DFT results

Within PBEsol on r²SCAN geometries, substitutional Bi on the W site in amorphous W2N (mean across local environments, one per site) (remark: not checked against measurements; a learned potential made the glass; some hops end in hardly any well; only 1 site gave a value; sites were chosen for an easy hop of the host's atom) is found to have a vacancy exchange barrier with a neighboring W vacancy of 1.87 eV and an excess activation energy of vacancy-mediated hopping over W's own (hop barrier difference less vacancy binding) of -1.83 eV.